First-principles data

1. ordered CuBr0.5Cl0.5 (P-4m2): r2SCAN (remark: doubtful: it includes the strain energy of another functional's geometry) E_mix (ref. CuBr and CuCl, both F-43m) 3.361 meV atom⁻¹